Task: estimate the r2SCAN ΔSCF result for the scandium-sulfur pair (ScGa–SN) in GaN (gallium nitride) (charge +1, atom: S with 3 Ga at 2.25 to 2.26 Å and 1 Sc at 2.48 Å, part of the defect) (remark: such values missed their lab check, which had only other elements).
Answer: core-level S 2p binding-energy shift (relative to S on N's site at charge +1) -0.25 eV, initial-state part of the S 2p shift (relative to S on N's site at charge +1) -0.28 eV and final-state (screening) part of the S 2p shift (relative to S on N's site at charge +1) 0.03 eV

Task: estimate the DD-RSH-CAM result for interstitial F in MgZnO2 (Pmc21) (an ordered alloy) (remark: a lower state may be missing; the guest may have taken a host atom's site; this method missed its lab check).
Answer: highest stable charge 1 e

Q: What does LC-ωPBE-D3(BJ)/SMD//B3LYP-D4 give for the aqueous scission of the indium–oxygen bond in In(OH)<sub>2</sub>(H<sub>2</sub>O)-OIn(OH)<sub>2</sub>(H<sub>2</sub>O) (a molecular model for In<sub>2</sub>O<sub>3</sub>) by HF in the presence of H<sub>3</sub>O⁺ (3 additional explicit water molecules, 1 M preassociated etchant, incoming ligand binds to the metal first) (remark: this method missed its lab check; the change with temperature is unreliable; a structure keeps a stray imaginary mode; the metal has fewer neighbors than in many solids, so may react far more easily than its film; the metal may hold too few waters; ωB97M-V's barriers on metals are below measured ones; forms with a further bridge, which can be much lower, were left out)?
A: The log10 of the Eyring rate per bond in s⁻¹ (80 °C, 1 mol/L of preassociated etchant) is 6.4.

Q: What does r²SCAN give for the vacancy-beryllium pair (VGa–BeGa) in GaAs (gallium arsenide) (charge -1, Cs symmetry, local vibrational mode: the highest of 3) (remark: the ground state's spin is unsure)?
A: The share of the mode's kinetic energy (on the defect's Be) is 0.93, the share of the mode's kinetic energy (on an As 2.28 Å from the defect's Be, the higher in share of 2 such) is 0.03, the share of the mode's kinetic energy (on an As 2.28 Å from the defect's Be, the lower in share of 2 such) is 0.03 and the angle of the motion from a ⟨110⟩ direction (for the defect's Be) is 1 degrees.

Q: What does RPBE//r2SCAN+rVV10 give for the reaction GaCl3(NMe3)* + 3 H* (on O) → Ga vacancy holding 3 H + GaCl3(NMe3)(g) at a top Ga atom (originally bonded to 3 O) on bare beta-Ga<sub>2</sub>O<sub>3</sub>(010) (1.37 nm² supercell) (remark: not checked against measurements; a state may be metastable; the surface is metastable, as it has a lower form)?
A: The desorption energy of the etch product is 0.63 eV.

Q: What does RPBE//r2SCAN+rVV10 give for the reaction H2O(g) → OH* + H* (dissociative adsorption) at two neighbouring top atoms (bare C and bare C) on diamond (111) face with all other surface sites capped by H atoms (0.88 nm² supercell) (remark: r2SCAN+rVV10 missed its lab check on barriers; a spin crossing wasn't calculated; a structure isn't fully relaxed; its electronic state is in doubt)?
A: The activation barrier (from the adsorbed state) is 0.39 eV and the transition-state energy (relative to the separated reactants) is 0.31 eV.

Task: estimate the ωB97M-V/C-PCM//B3LYP-D4 result for Si–O bond cleavage in Si(OH)<sub>2</sub>F-OSiH<sub>3</sub> (a cluster model of SiO<sub>2</sub>) by F⁻ in aqueous solution (extra explicit waters: 4, etchant: 1 M, mechanism: associative) (remark: this method missed its lab check).
Answer: Gibbs energy barrier at 25 °C (largest rise from the reactants or any minimum reached first) 58.2 kJ/mol and log10 of the Eyring rate per bond in s⁻¹ (25 °C, 1 mol/L of etchant) 2.6

Q: What does DD-PBE0 on HSE06 geometries give for a substitutional vanadium impurity at the hafnium site in monoclinic hafnium oxide (q = 0, S = 1/2, approximately C1 symmetry)?
A: The net spin on all the Hf atoms is 0.01 electrons, the net spin on all the O atoms is -0.03 electrons and the net spin on all the V atoms is 1.02 electrons.

Task: estimate the GGA-PBEsol result for the band of the rock of CH3 bonded to Si (the 3rd highest in wavenumber of 3 such; one mode per cell) at the reacting site after the step O-H* + SiMe3(NMe2) → O-SiMe3* + HNMe2 on a-InGaZnO<sub>4</sub> surface at a coverage of 6.9 OH/nm² (1.2 nm² surface cell) (remark: not checked against measurements; one small patch, and a learned potential made the glass; the product may have lower forms; rough, from few k-points).
Answer: infrared intensity (per cell, summed over both in-plane directions) 0.2 km/mol

Task: estimate the r²SCAN result for an O atom (bonded to 2 Ga and 1 Zn; 3.06 Å from the defect) at an O vacancy with one H 3.5 Å away (charge -1; as H on metal; the missing O was bonded to 2 Ga and 1 Zn; the metals nearest to the vacant site are Ga at 1.3 Å, Ga at 1.8 Å, Zn at 2.1 Å, Ga at 3.2 Å and Ga at 3.5 Å) in amorphous GaZnO_x (Ga/Zn = 2/1) (remark: such values missed their lab check; a learned potential made the glass; metals trap two of the electrons).
Answer: quadrupole coupling C_Q of ¹⁷O 5.51 MHz and field-gradient asymmetry η 0.36

Task: estimate the ωB97X-D3(BJ) result for the product complex of the gas-phase silylation Sc(N(CH<sub>3</sub>)<sub>2</sub>)3 + Si<sub>2</sub>H<sub>6</sub> → Sc(N(CH<sub>3</sub>)<sub>2</sub>)2(SiH<sub>3</sub>) + SiH<sub>3</sub>N(CH<sub>3</sub>)<sub>2</sub> (S = 0).
Answer: Si-N distance (bond that the reaction forms) 1.78 Å and Si-N Mayer bond order (bond that the reaction forms) 0.87

Q: What does r2SCAN ΔSCF on r2SCAN+rVV10 geometries give for a surface Al atom (bonded to 3 N, and to Cl of the adsorbate; 1.9 Å below the adsorbate-free surface's top heavy atom) beside reacted SiH2Cl2 (split into ClH2Si (on Al and F) and Cl (on Al)) on AlN(0001), with three F for every four top Al atoms (coverage 1.00 per nm²) (remark: its lab check passed, but had no case like this; the slab has an unscreened polarization field; other products may be lower)?
A: The final-state (screening) part of the Al 2p3/2 shift (relative to the substrate's own line) is 0.10 eV.